Computed values

With PBEsol, we obtain for Co2Ni3Pt3Al4 (Pm) (1 + 1 superlattice) a density ρ of 10.85 g/cm^3, a mean nearest-neighbour distance of 2.471 angstrom, a lattice constant a of 5.326 angstrom, a lattice parameter b of 2.759 angstrom, a c-axis lattice parameter of 10.53 angstrom and a conventional unit cell angle β of 102.5 °.

With r2SCAN, we obtain for InAl2NP2 (P3m1) a density ρ of 3.638 g/cm^3, a mean nearest-neighbour distance of 2.166 angstrom, a lattice constant a of 3.758 angstrom, a c-axis lattice parameter of 9.135 angstrom and an average distance from P to its 4 nearest neighbors of 2.361 angstrom.

With HSE06, we obtain for Rb4CuAgP2 (Amm2) (superlattice period 2 + 2) a density ρ of 3.863 g/cm^3, a mean nearest-neighbour distance of 2.918 angstrom, a lattice constant a of 12.28 angstrom, a lattice parameter b of 10.40 angstrom, a c-axis lattice parameter of 7.746 angstrom and an average distance from Ag to its 2 nearest neighbors of 2.442 angstrom.

When BaC2 (tetragonal, I4/mmm) is measured, the density is 3.895 g/cm³ (X-ray). With HSE06, we obtain for BaC2 (C2/m) a density ρ of 3.837 g/cm^3, a mean nearest-neighbour distance of 1.818 angstrom, a lattice constant a of 8.061 angstrom, a lattice parameter b of 4.394 angstrom, a c-axis lattice parameter of 8.296 angstrom and a conventional unit cell angle β of 108.1 °.